DFT results

PBEsol ΔSCF on r2SCAN+rVV10 geometries gives a Cl atom (in Cl2P; bonded to P; one of 2 alike) of reacted PCl3 (split into Cl2P (on Ge) and Cl (on Ge)) on Ge(100)-p(2×2) (clean, buckled dimers) (adsorbate coverage of 0.78 per nm²) (remark: its lab check passed, but had no case like this; other products may be lower; less sure, as electrons probably drifted into a level that the hole pulls down) a core-level Cl 2p3/2 binding energy (from the vacuum level of the adsorbate-free surface, calibrated to one measured line) of 204.12 eV.

PBEsol ΔSCF on r2SCAN+rVV10 geometries gives a Cl atom (in C3H7Cl2Si; bonded to Si) of reacted Si(nPr)Cl3 (split into C3H7Cl2Si (on Cu and O) and Cl (on Cu)) on clean Cu2O(111) (adsorbate coverage of 0.81 per nm²) (remark: its lab check passed, but had no case like this; another termination may be more stable; the surface is metastable, as it has a lower form; includes a rearrangement of the slab; other products may be lower) a core-level Cl 2p3/2 binding energy (from the vacuum level of the adsorbate-free surface, calibrated to one measured line) of 205.27 eV.

PBEsol ΔSCF on r2SCAN+rVV10 geometries gives a Cl atom (in Cl2H2NV; bonded to V; one of 2 alike) of the adsorbed product of the step O-VCl3* + NH3 → O-VCl2(NH2)* + HCl (earlier: VCl4 binds at O-H and loses Cl as HCl) on α-cristobalite SiO2(101) surface with 4.9 single silanol groups per nm² (adsorbate coverage of 0.61 per nm²) (remark: its lab check passed, but had no case like this; the product may have lower forms) a core-level Cl 2p3/2 binding energy (from the vacuum level of the adsorbate-free surface, calibrated to one measured line) of 204.89 eV.

PBEsol ΔSCF on r2SCAN+rVV10 geometries predicts that a Cl atom (in Cl4Ta; bonded to Ta, and to Ti of the surface; one of 4 alike) of the adsorbed product of the step TaCl5 → TaCl4* + Cl* on bare TiN(100) (coverage 0.86 per nm²) (remark: its lab check passed, but had no case like this; the product may have lower forms) has a core-level Cl 2p3/2 binding energy (from the Fermi level, calibrated to one measured line) of 199.46 eV.

PBEsol ΔSCF on r2SCAN+rVV10 geometries gives a Cl atom (bonded to Mo) of intact adsorbed MoOCl4 on uncovered (111) face of CoSi2 with a terminal silicon–cobalt–silicon trilayer (adsorbate coverage of 0.91 per nm²) (remark: its lab check passed, but had no case like this; partly dissociated, with a bond stretched by over 18%; at best metastable, as a reacted form is lower; a charge-transfer final state, so the main line may lie higher) a core-level Cl 2p3/2 binding energy (from the Fermi level, calibrated to one measured line) of 197.73 eV.

RPBE ΔSCF on r2SCAN+rVV10 geometries predicts that a Cl atom (bonded to Ta of the surface) of the adsorbed product of the step MoO2Cl2 → MoO2Cl* + Cl* on bare cubic TaN(100), distorted (coverage 0.65 per nm²) (remark: its lab check passed, but had no case like this; the thin slab distorts; the surface is metastable, as it has a lower form; the program warned about the relaxation's electronic state; the slab is probably too thin, so it may be 0.4 eV off; the product may have lower forms) has a core-level Cl 2p3/2 binding energy (from the Fermi level, calibrated to one measured line) of 198.28 eV.

r2SCAN ΔSCF on r2SCAN+rVV10 geometries predicts that a Cl atom (bonded to Nb) of intact adsorbed NbCl5 on bare Ir(111) (coverage 0.98 per nm²) (remark: its lab check passed, but had no case like this; a charge-transfer final state, so the main line may lie higher) has a core-level Cl 2p3/2 binding energy (from the Fermi level, calibrated to one measured line) of 197.65 eV.